Simulation summary

[r²SCAN+rVV10] Pt₄O₄SeS₃ [P3m1, trigonal], isolated sheet, 1-layer: formation enthalpy = -0.32 eV per atom
[PBE] TaWGe₂Si₂ [C2/m, monoclinic], (100) surface, thickness t = 4.1 Å: surface formation energy = 1.58 J m⁻²
[LDA] PtNiSi₂ [Pmn2₁, orthorhombic], nickel-site iron, 12.5% Fe doping: N(E) within ~0.4 eV of E_F = 0.300 states/eV per atom
[r2SCAN] WMo₂ [Fmmm, orthorhombic], (100) surface, thickness t = 7.8 Å: surface formation energy = 3.77 J m⁻²